Q: What does mBJ give for InScSi2O7 [C2]?
A: The hole eff. mass (directional harmonic avg.) is 2.671 m0.

Task: estimate the LAK result for ZrMg2GeO6 [R3] (remark: doubtful).
Answer: hole eff. mass (directional harmonic avg.) 1.775 m0